Simulation summary

We ran r2SCAN+U on cubic F3NiRb (No. 221) (at T = 300 K) and found that its lattice contribution to the thermal conductivity is 4.7 W/m-K, its monoisotopic lattice thermal conductivity is 4.7 W/m-K, its lattice thermal conductivity at a crystallite size of 100 nm is 3.7 W/m-K, its phononic thermal diffusivity is 1.7 mm²/s, its isochoric volumetric heat capacity is 2.73 MJ/(m³ K) and its mode-heat-capacity-weighted average anharmonic linewidth as a percentage of frequency is 2.6.
When BaTb2ZnO5 (barium terbium zinc oxide) (No. 62) (at T = 300 K) is calculated with DFT (r2SCAN), the a-axis phonon thermal conductivity κ_ph is 3.2 W/m-K, the lattice thermal conductivity along the b axis is 4.2 W/m-K and the c-axis lattice thermal conductivity is 3.5 W/m-K.
We ran r2SCAN+rVV10 on AlCuP2Se6 (No. 146) (at T = 300 K) and found that its a-axis phonon thermal conductivity κ_ph is 2.6 W/m-K, its lattice thermal conductivity along the b axis is 2.6 W/m-K and its c-axis lattice thermal conductivity is 0.66 W/m-K.
We ran DFT (r2SCAN) on Y3ScO6 (yttrium scandium oxide) (No. 36) (at T = 300 K) and found that its lattice contribution to the thermal conductivity is 4.7 W/m-K, its monoisotopic lattice thermal conductivity is 4.7 W/m-K, its lattice thermal conductivity at a crystallite size of 100 nm is 3.2 W/m-K, its phononic thermal diffusivity is 1.9 mm²/s, its isochoric volumetric heat capacity is 2.45 MJ/(m³ K) and its mode-heat-capacity-weighted average anharmonic linewidth as a percentage of frequency is 2.2.